Simulation summary

Q: What does r²SCAN on r²SCAN+rVV10 geometries give for a free-standing (110) film of 10 cation layers cut from zinc blende (F-43m) AlN (indexed on a 4.4 × 4.4 × 4.4 Å cell, 2×2 cell, with 5 H2O taken up on each face per 54 Å² cell) (remark: not checked against measurements)?
A: The energy with respect to bulk wurtzite (P63mc) and gas-phase H$_2$O at 0 K is -227.8 meV per cation and the energy of the crystal that it was cut from relative to the bulk wurtzite (P63mc) phase is 48.1 meV per cation.

Q: What does LDA on r²SCAN+rVV10 geometries give for a freestanding GaN thin film with (10-10) orientation and 6 cation layers derived from the wurtzite structure (P63mc) ((2×1) surface cell of 33 Å², 1 H$_2$O adsorbed per side) (remark: not checked against measurements)?
A: The energy with respect to bulk wurtzite (P63mc) and gas-phase H$_2$O at 0 K is 113.0 meV per cation.

Q: What does r²SCAN+rVV10 give for a freestanding ZnO thin film with (11-20) orientation and 10 cation layers derived from the wurtzite structure (P63mc) (2 H$_2$O adsorbed on each surface per 29 Å² cell) (remark: not checked against measurements)?
A: The energy with respect to bulk wurtzite (P63mc) and gas-phase H$_2$O at 0 K is -34.3 meV per cation.